Calculated properties

Crystal  Symmetry  System  Functional  Remark  Result
(0001) surface of α-Al2O3, hydroxylated with 15.3 bridging OH per nm²  -  reaction O-H* + (O)2GaEt* → (O)3Ga* + C2H6 (later ligand exchange; following O-H* + GaEt3 → O-GaEt2* + C2H6 and then O-H* + O-GaEt2* → (O)2GaEt* + C2H6; the grafted Ga is bonded to two O and one OH of the surface), in-plane supercell area of 1.37 nm²  HSE06-D3(BJ)//r²SCAN+rVV10  -  theoretical band gap of the thin slab before the reaction step (surface states included) 5.50 eV; E_HOMO (slab, vs. vacuum, before reaction) -6.33 eV; vacuum-referenced LUMO level of the slab prior to the reaction -0.83 eV; theoretical thin-slab E_g at the TS including surface states 5.71 eV; theoretical HOMO–LUMO gap of the thin slab after reaction (including surface states, any gaseous by-product removed) 5.86 eV; highest occupied level of the slab relative to the vacuum level after the reaction and removal of any gaseous product -6.59 eV
the reaction acac* + O* → CH3C(O)CHC(CH2)O* + OH* on Rh(100)  -  acac: acetylacetonate  optB88-vdW//rev-vdW-DF2  not checked against measurements  reaction energy for separately adsorbed reactants and products -0.43 eV
homogeneous gas-phase protolytic reaction between Ta(CH3)(OH)2Cl2 and H2O producing Ta(OH)3Cl2 and CH4  -  -  PBE0-D3(BJ)//ωB97X-D3(BJ)  the same calculation in ωB97M-V missed its lab check on activation energies  enthalpy of activation at 298 K (singlet pathway, from separated reactants) 12.1 kJ mol⁻¹
ruthenium (Ru)  P63/mmc  cleavage fracture on a (0001) plane decorated with Al_Ru substitutional defects, Γ_Al = 7.9 nm⁻² (1 per 2 primitive 2D cells), cell charge q = 0, cleavage between atomic planes spaced by 2.13 Å, pre-cleavage state with Al in the host  DFT-r2SCAN  r2SCAN probably overstates the clean faces' magnetism  QTAIM atomic charge q(Al) 1.91 e; closest Al-Ru contact 2.673 Å; expansion perpendicular to the sheet 0.02 Å
baddeleyite (zirconia)  -  silicon-nitrogen pair (Si_Zr–N_O), charge 0, spin 1/2, on the O site with 4 Zr at a mean 2.21 Å, about C1 symmetry, nucleus: Zr with 6 O at 2.03 to 2.26 Å and 1 N at 2.46 Å, 2.46 Å from the atom with the most spin  PBEsol on HSE06 geometries  this charge is never the stable one  C_Q(⁹¹Zr) 36.7 MHz; local spin population from Voronoi analysis 0.004 electrons
Pr-doped, O-deficient tetragonal HfO2 (P42/nmc) with Pr on 12.5% of cation sites and compensating vacancies on 3.12% of O sites  -  fully relaxed Hf28Pr4O62 supercell, one special quasi-random structure  DFT (LDA)  the same calculation in r2SCAN+rVV10 missed its lab check; the polar phase is strongly distorted; the tetragonal cell is distorted, and is tetragonal only on average  relative energy with respect to the ferroelectric Pca2_1 phase -21.0 meV per formula unit
Al at the Σ9 symmetric tilt GB in fcc Ir with boundary plane (114) and tilt axis [1-10]  -  substitutional at Ir site, 3.19 solute atoms/nm²  DFT-r2SCAN  a lower structure may exist  min. Al-Ir interatomic distance, d_min 2.51 Å; minimum Al–Al separation 2.72 Å; net atomic charge of the Al solute from Bader analysis 2.24 e; segregation-induced normal expansion of the grain boundary, relative to the undecorated boundary -0.08 Å
clean anatase TiO2(101) surface  -  ordered monolayer of the thiol C6HF5S (R-SH → RS* + H*, R = pentafluorophenyl, H* on a surface anion), molecular coverage 2.58 nm⁻², 1 per periodic cell  BEEF-vdW on rev-vdW-DF2 geometries  not checked against measurements  reaction energy per molecule relative to the uncoated surface and gas-phase molecules (negative = favorable) -0.68 eV
amorphous GaZnO_x (Ga/Zn = 1/5)  -  Zn atom (bonded to 4 O at 1.93 to 2.12 Å) (the lower in coupling of 2 such), melt-quench model no. 5, without defects  HSE06 on r²SCAN geometries  such values missed their lab check; a learned potential made the glass  ⁶⁷Zn C_Q -22.4 MHz
(110) surface of silicon with every outermost atom terminated by a single hydrogen atom  -  etch step F2(g) → F (on the site's neighbour Si) + F (on the site's own Si), with the surface's Si-Si (the named bond) parted (the first reaction of F2 near the Si-Si chain bond of (*Si)(*SiH)2SiH), simulation cell of 1.25 nm²  r²SCAN+rVV10  -  change in the slab's outward dipole per simulation cell from the unreacted surface to the products before desorption -0.11 e Å
β-Si3N4(0001) with NH2 at 6.0 × 10¹⁴ cm⁻² and NH at 6.0 × 10¹⁴ cm⁻²  -  reaction N-H* + P(NMe2)3 → N-P(NMe2)2* + HNMe2 (first ligand exchange), in-plane supercell area of 1.50 nm²  RPBE//r²SCAN+rVV10  r2SCAN+rVV10 missed its lab check on barriers  intrinsic activation energy (adsorbed state to transition state) 2.38 eV; E_TS relative to the separated reactants 2.65 eV; reverse barrier from the adsorbed products 2.22 eV; largest energy rise from any state to any later state along the reaction coordinate, including product desorption 2.65 eV
gas-phase ligand exchange MoH2Cp2 + Al(N(CH3)2)3 → MoH(N(CH3)2)Cp2 + AlH(N(CH3)2)2  -  -  r²SCAN-D4//ωB97X-D3(BJ)  not checked against measurements; the saddle lies below the separated products  enthalpy of activation at 298 K (singlet pathway, from separated reactants) 91.2 kJ mol⁻¹
aqueous equilibrium [Sn(H2O)5]²⁺ + I⁻ ⇌ [SnI(H2O)5]⁺  -  -  ωB97M-V/SMD//B3LYP-D4 with 12 explicit outer waters plus a DLPNO-CCSD(T) correction found without them  the same calculation in ωB97M-V/SMD missed its lab check; the method's mean absolute error on like measurements is 2.3 log units  log₁₀ K_bind (25 °C) -2.6
fluorinated rutile SnO2 (110) facet with 9.3 × 10¹⁴ F atoms/cm²  -  reaction SnH3* + F* + H2(g) → SnH4* + HF(g) at a top Sn atom (originally bonded to 5 O and 1 F), surface area of 1.29 nm² per cell  r²SCAN+rVV10  not checked against measurements; a state may be metastable; sensitive to the slab's thickness; the last uptake includes an O atom's return to its site  ΔE_rxn for the ligand-uptake step 1.14 eV
clean Pt(111)  -  ordered monolayer of the carboxylic acid C3H6O2 (R-COOH → RCOO* + ½ H2, R = ethyl), molecular coverage 5 nm⁻², 1 per periodic cell  rev-vdW-DF2  this kind of calculation missed its lab check; such changes were mostly too negative  ΔΦ -2.17 eV
α-cristobalite SiO2(101) surface with 4.9 single silanol groups per nm²  -  band of the bend of OH bonded to Hf and Si (mixed with the Hf-O stretch of OH bonded to Hf; the lower in wavenumber of 2 such; one mode per cell) at the reacting site after the step Hf-O-H* + InMe3 → Hf-O-InMe2* + CH4 (earlier: HfCl4 binds at O-H and loses Cl as HCl, then H2O replaces the grafted group's Cl with OH, releasing HCl (three times)), in-plane cell area of 1.6 nm²  r²SCAN+rVV10  not checked against measurements; the product may have lower forms; less sure, as it couples to atoms that were held  per-cell infrared absorption intensity for light polarized normal to the surface 20 km/mol
Rh(hfac)(CO) + HI → RhH(hfac)I(CO) (gas phase, oxidative addition)  -  hfac: hexafluoroacetylacetonate  collision theory for hard spheres 5 Å across  not checked against measurements; no saddle was found, and the real rate may be far lower; may be far slower at low pressure  upper bound on log10(k_∞/cm³ molecule⁻¹ s⁻¹) at 100 °C -9.6; upper bound on log10(k_∞/cm³ molecule⁻¹ s⁻¹) at 200 °C -9.6; upper bound on log10(k_∞/cm³ molecule⁻¹ s⁻¹) at 300 °C -9.5; upper bound on log10(k_∞/cm³ molecule⁻¹ s⁻¹) at 400 °C -9.5
fluorinated monoclinic HfO2(-111) with a surface F density of 18.3 × 10¹⁴ cm⁻²  -  surface Hf atom (bonded to 4 F and 4 O; 2.2 Å below the adsorbate-free surface's top heavy atom; one of 2 alike) beside intact adsorbed CoCp(CO)2, coverage = 0.76/nm2  r²SCAN+rVV10  the surface is metastable, as it has a lower form; a bond of the surface opens  shortest Hf–F bond 1.89 Å; d_max(Hf–F) 2.25 Å; shortest Hf–O bond 2.09 Å; d_max(Hf–O) 2.42 Å
pre-reactive complex for gas-phase ligand exchange between BH(CH3)2 and AlH3 to form BH2CH3 and AlH2(CH3)  -  2S+1 = 1  ωB97M-V//ωB97X-D3(BJ)  not checked against measurements  enthalpy change from the free reactants at 298 K -114.1 kJ mol⁻¹
4H-silicon carbide  -  molybdenum interstitial defect, 4H, neutral charge state  HSE06 (partly with r²SCAN force constants) + T-matrix  not checked against measurements; from a small supercell, whose images affect the defect strongly  lowest frequency of resonant phonon scattering, identified from phase shifts, sharp or broad 6.3 THz
wurtzite aluminum nitride  -  vacancy-yttrium pair (V_Al–Y_Al), charge -2, spin 1/2, about Cs symmetry, nucleus: Y with 4 N at 2.17 to 2.26 Å, part of the defect, 4.51 Å from the atom with the most spin  r²SCAN on HSE06 geometries  -  local spin population from Voronoi analysis 0.002 electrons
otherwise hydrogen-terminated diamond(111)  -  reaction H(g) + SiH2Cl* → SiH2* + HCl(g) (abstraction by a radical) at a surface C atom, neighbouring C capped by H, 0.88 nm² simulation cell  rev-vdW-DF2//r²SCAN+rVV10  r2SCAN+rVV10 missed its lab check on barriers  ΔE‡ (from the adsorbed state) 0.31 eV; transition state energy with respect to the isolated reactants 0.19 eV; reverse barrier from the adsorbed products 0.50 eV; overall barrier height, largest energy difference between any state and a later, higher one, counting desorption 0.31 eV
amorphous Ga-Zn oxide (Ga:Zn = 2:1)  -  Ga atom (with a share of the trapped electrons; neighbours O at 1.82, 1.88 and 1.93 Å; nearest metal Ga at 2.44 Å; 5.41 Å from the defect) at interstitial H (charge -1; as a hydroxyl; nearest metals Ga at 2.4 Å, Zn at 2.5 Å, Zn at 2.7 Å, Ga at 3.2 Å and Ga at 3.2 Å)  DFT-r2SCAN  not checked against measurements; a learned potential made the glass; metals trap two of the electrons; without the cell's charged background, about 0.2 eV higher per unit of positive charge; with the core hole its sign may differ  initial-state contribution to the Ga 1s binding energy shift from the average over Ga atoms in the defect-free film -0.39 eV; initial-state Ga 1s core-level binding energy shift relative to the same atom in the defect-free structure -0.01 eV
clean Mo(110)  -  Mo atom (bonded to 4 N, and to 2 Mo of the surface) of intact adsorbed Mo(NtBu)2(NMe2)2, coverage = 0.65/nm2  RPBE ΔSCF on r²SCAN+rVV10 geometries  not checked against measurements; at best metastable, as a reacted form is lower; less sure for a transition metal in a compound  core-level Mo 3d5/2 binding-energy shift (relative to Mo bonded to 4 N in gaseous Mo(NtBu)2(NMe2)2, after adding the adsorbate-free surface's work function) -2.25 eV
S diffusion along the Σ11 (113)[1-10] symmetric tilt grain boundary in fcc Au  -  -  DFT-PBEsol  the same calculation in r2SCAN missed its lab check  Q ∥ [1-10] (incl. any defect formation) 0.84 eV; Q ∥ [33-2] (incl. any defect formation) 0.99 eV; activation energy in the easiest direction minus the bulk value -0.07 eV; effective boundary activation energy with segregation, Q_gb + E_seg, minus the bulk activation energy (lowest-Q direction) -0.40 eV
Sc(N(CH3)2)3(g) + Cl(g) → Sc(CH3NCH2)(N(CH3)2)2(g) + HCl(g)  -  -  PW6B95-D3(BJ)//ωB97X-D3(BJ)  the same calculation in ωB97M-V missed its lab check on transition metals' reaction enthalpies  enthalpy change from reactants to products at 298 K -97.5 kJ mol⁻¹
substitutional Ni on the W site next to Se vacancy in freestanding 2H-WSe2 monolayer  -  -  DFT-HSE06  the spin is unsure; such sites, shapes and spins missed their lab check  total spin magnetization for charge state -2 2 μB
Zn on Al's site near the interface of amorphous Al2O3 on amorphous InGaZnO4  -  0.9 Å into the amorphous Al2O3 from interface 1, at a site bonded to 4 O  HISS  one site in one model; shallow levels aren't counted; includes a wider rearrangement of the stack  energetically favored charge state with the Fermi level at the top of the valence band of amorphous InGaZnO4 1 e; equilibrium defect charge in the n-type limit, E_F = E_C of amorphous InGaZnO4 -1 e
Zr-O bond-breaking reaction in wet etching of Zr silicate by aqueous HCl (cluster model Zr(OSiH3)2(OH)-OSiH3)  -  3 more waters included explicitly, 1 mol dm⁻³ etchant with its components already associated, metal first takes up the new ligand  PBE0-D3(BJ)/SMD//B3LYP-D4  this method missed its lab check; the change with temperature is unreliable; B3LYP-D4 and ωB97M-V disagree, so the saddle may be misplaced; the metal has fewer neighbors than in many solids, so may react far more easily than its film; the metal may hold too few waters; ωB97M-V's barriers on metals are below measured ones; forms with a further bridge, which can be much lower, were left out  base-10 logarithm of the per-bond Eyring rate in s⁻¹ at 80 °C and a pre-associated etchant concentration of 1 mol L⁻¹ 3.2
monoclinic gallium oxide  -  oxygen-site selenium, charge +1, spin 1/2, on the O site with 3 Ga at a mean 1.91 Å, about C1 symmetry, nucleus: Ga with 3 O at 1.81 to 1.83 Å and 1 Se at 2.32 Å, 2.32 Å from the atom with the most spin  PBEsol on HSE06 geometries  this charge is never the stable one; the isotropic part lacks core polarization  ⁶⁹Ga isotropic hyperfine coupling -32.8 MHz; Ga-69 dipolar hyperfine constant A_dip (A∥ = A_iso + 2A_dip) -0.97 MHz
hydroxylated hexagonal La2O3(0001) at a coverage of 10.0 OH per nm²  -  reaction O-H* + AlEt3 → O-AlEt2* + C2H6 (first ligand exchange), A = 1.20 nm² per surface cell  r²SCAN+rVV10  -  ΔZPE‡ (transition state minus adsorbed state) -0.06 eV; ZPE correction to the transition state energy, referenced to the separated reactants -0.04 eV; change in zero-point energy on adsorption, before reaction 0.02 eV; zero-point vibrational energy (ZPVE) correction to the reaction energy between separated reactants and separated products 0.05 eV
amorphous InZnO_x (In/Zn = 1/5)  -  Zn atom (bonded to 4 O at 1.88 to 1.97 Å), melt-quench model no. 4, without defects  HSE06 on r²SCAN geometries  such values missed their lab check; a learned potential made the glass  ⁶⁷Zn C_Q -11.9 MHz